amorphous Zn0.7Ti0.3O1.3 on GaN by dielectric-dependent PBE0 (remark: a learned potential made the glass) -> calculated forbidden gap width of the dielectric 4.428 eV
GaN with a Zr0.8Ti0.2O2 overlayer by dielectric-dependent PBE0 (remark: a learned potential made the glass) -> calculated forbidden gap width of the dielectric 5.281 eV
amorphous Si0.6Ca0.4O1.6 on GaN by dielectric-dependent PBE0 (remark: a learned potential made the glass) -> calculated forbidden gap width of the dielectric 7.885 eV
amorphous Sm0.8Zr0.2O1.16N0.29 on 4H-SiC by dielectric-dependent PBE0 (remark: a learned potential made the glass; 4f levels left out) -> calculated forbidden gap width of the dielectric 4.072 eV
GaN with an Al0.5Ge0.5O1.5N0.17 overlayer by dielectric-dependent PBE0 (remark: a learned potential made the glass) -> calculated forbidden gap width of the dielectric 6.006 eV
Si with a Ti0.7La0.3O1.59N0.18 overlayer by dielectric-dependent PBE0 (remark: a learned potential made the glass; this method failed its lab check) -> calculated forbidden gap width of the dielectric 4.238 eV
GaN with a Zn0.8Zr0.2O1.2 overlayer by dielectric-dependent PBE0 (remark: a learned potential made the glass) -> calculated forbidden gap width of the dielectric 3.835 eV
Si with a Si0.9Ge0.1O2 overlayer by dielectric-dependent PBE0 (remark: a learned potential made the glass; this method failed its lab check) -> calculated forbidden gap width of the dielectric 9.244 eV
InGaSb2 with a Sr0.7Hf0.3O1.3 overlayer by dielectric-dependent PBE0 (remark: a learned potential made the glass; this method failed its lab check) -> calculated forbidden gap width of the dielectric 5.323 eV
Ga2AsP with a Nb2O5 overlayer by dielectric-dependent PBE0 (remark: a learned potential made the glass; this method failed its lab check) -> calculated forbidden gap width of the dielectric 5.268 eV
4H-SiC with a Mg0.7Hf0.3O1.11N0.12 overlayer by dielectric-dependent PBE0 (remark: a learned potential made the glass) -> calculated forbidden gap width of the dielectric 5.110 eV
GaN with an Al0.9Si0.1O1.13N0.28 overlayer by dielectric-dependent PBE0 (remark: a learned potential made the glass) -> calculated forbidden gap width of the dielectric 6.080 eV
InAs with a GaO1.29N0.14 overlayer by dielectric-dependent PBE0 (remark: a learned potential made the glass; this method failed its lab check) -> calculated forbidden gap width of the dielectric 4.288 eV
GaN with a P0.7Al0.3O2.2 overlayer by dielectric-dependent PBE0 (remark: a learned potential made the glass) -> calculated forbidden gap width of the dielectric 9.144 eV
InAs with a Sc0.8Ta0.2O1.7 overlayer by dielectric-dependent PBE0 (remark: a learned potential made the glass; this method failed its lab check) -> calculated forbidden gap width of the dielectric 5.807 eV
GaN with a Sc0.7Al0.3O0.91N0.39 overlayer by dielectric-dependent PBE0 (remark: a learned potential made the glass) -> calculated forbidden gap width of the dielectric 4.372 eV
InGaAs2 with a Sc0.9Ta0.1O1.6 overlayer by dielectric-dependent PBE0 (remark: a learned potential made the glass; this method failed its lab check) -> calculated forbidden gap width of the dielectric 5.753 eV
GaN with a CaHfO3 overlayer by dielectric-dependent PBE0 (remark: a learned potential made the glass) -> calculated forbidden gap width of the dielectric 5.945 eV
AlGaAs2 with a La0.6Sc0.4O1.5 overlayer by dielectric-dependent PBE0 (remark: a learned potential made the glass; this method failed its lab check) -> calculated forbidden gap width of the dielectric 5.373 eV
ML MoS2 with a Hf0.7Al0.3O1.85 overlayer by dielectric-dependent PBE0 (remark: a learned potential made the glass; this method failed its lab check) -> calculated forbidden gap width of the dielectric 6.376 eV
4H-SiC with a SmTaO4 overlayer by dielectric-dependent PBE0 (remark: a learned potential made the glass; 4f levels left out) -> calculated forbidden gap width of the dielectric 5.752 eV
4H-SiC with a Hf0.9Si0.1O1.45N0.36 overlayer by dielectric-dependent PBE0 (remark: a learned potential made the glass) -> calculated forbidden gap width of the dielectric 4.941 eV
4H-SiC with a Ti0.9Ba0.1O1.63N0.18 overlayer by dielectric-dependent PBE0 (remark: a learned potential made the glass) -> calculated forbidden gap width of the dielectric 4.134 eV
amorphous Ca0.6Al0.4O1.2 on 4H-SiC by dielectric-dependent PBE0 (remark: a learned potential made the glass) -> calculated forbidden gap width of the dielectric 5.992 eV
GaP with a Si0.8Ga0.2O1.9 overlayer by dielectric-dependent PBE0 (remark: a learned potential made the glass; this method failed its lab check) -> calculated forbidden gap width of the dielectric 8.220 eV
Ga2AsP with a Ti0.9Dy0.1O1.95 overlayer by dielectric-dependent PBE0 (remark: a learned potential made the glass; this method failed its lab check; 4f levels left out) -> calculated forbidden gap width of the dielectric 4.554 eV
Ge with a Ga0.7Ti0.3O1.65 overlayer by dielectric-dependent PBE0 (remark: a learned potential made the glass; this method failed its lab check) -> calculated forbidden gap width of the dielectric 5.225 eV
InAs with a Ti0.6Sc0.4O1.8 overlayer by dielectric-dependent PBE0 (remark: a learned potential made the glass; this method failed its lab check) -> calculated forbidden gap width of the dielectric 4.948 eV
GaN with an Al0.6Sc0.4O1.29N0.14 overlayer by dielectric-dependent PBE0 (remark: a learned potential made the glass) -> calculated forbidden gap width of the dielectric 5.926 eV
SiGe with a Ga0.7Zr0.3O1.65 overlayer by dielectric-dependent PBE0 (remark: a learned potential made the glass; this method failed its lab check) -> calculated forbidden gap width of the dielectric 5.301 eV
GaN with a Ba0.6Zr0.4O1.4 overlayer by dielectric-dependent PBE0 (remark: a learned potential made the glass) -> calculated forbidden gap width of the dielectric 5.169 eV
GaSb with a HfO2 overlayer by dielectric-dependent PBE0 (remark: a learned potential made the glass; this method failed its lab check) -> calculated forbidden gap width of the dielectric 6.232 eV